| Crystal | Space group | Functional | Result |
|---|---|---|---|
| LaSb2Se6Tl3 | C2/m | r2SCAN+rVV10 | E above hull 12 meV per atom; crystal binding energy relative to isolated atoms 3.56 eV/atom; volumetric mass density 6.92 g cm⁻³; energy of formation including the spin-orbit interaction -0.760 eV/atom |
| BaGaSn | P-6m2 | r2SCAN meta-GGA | reflectance at a wavelength of 450 nm 37 %; reflectance at a wavelength of 550 nm 46 %; reflectance at a wavelength of 633 nm 46 %; reflectance at a wavelength of 650 nm 44 % |
| AcO2SeY | P4mm | r2SCAN + spin-orbit coupling | hole-band spin splitting 0.00 meV; spin splitting of the conduction band 1 meV; linear spin-splitting coefficient of the conduction band 0.09 eV Å |
| AuBa2In4Pt3 | P-4m2 | r2SCAN meta-GGA | plasma energy ħω_p 3.97 eV; √⟨v_F²⟩ 5.51 ×10⁵ m/s; product of electrical resistivity ρ and carrier mean free path λ 18.5 ×10⁻¹⁶ Ω m²; smallest intraband plasma frequency 3.06 eV; largest principal plasma frequency 4.35 eV; ρλ product along the best axis 15.0 ×10⁻¹⁶ Ω m² |